Calculated properties

rhombohedral bismuth(III) telluride | LDA | calculated minimum direct band gap: 0.16 eV [experiment: smallest direct gap = 0.18 eV]
Li2ZnSnSe4 (space group Pc) | BEEF-vdW | calculated minimum direct band gap: 1.53 eV [experiment: band gap = 1.87 eV (monoclinic)]